Task: estimate the rev-vdW-DF2//r²SCAN+rVV10 result for Pt(MeCp)Me3 adsorbed on hydroxylated wurtzite ZnO(10-10), with 3.0 terminal OH, 3.0 bridging OH and 3.0 H2O per nm² (coverage 0.75 per nm², intact) (remark: not checked against measurements).
Answer: adsorption energy (negative if bound) -0.54 eV

Q: What does DD-PBE0 on HSE06 geometries give for the Sc_i defect in diamond cubic Si (charge +2, spin 1/2, about C3v symmetry, nucleus: Si with 4 Si at 2.35 to 2.36 Å, 4.55 Å from the atom with the most spin, mean of 3 alike) (remark: rough, as it's sensitive to the k-mesh; the isotropic part lacks core polarization)?
A: The isotropic ²⁹Si hyperfine coupling a is -11.0 MHz and the axial ²⁹Si hyperfine coupling b (A∥ = a + 2b) is -0.28 MHz.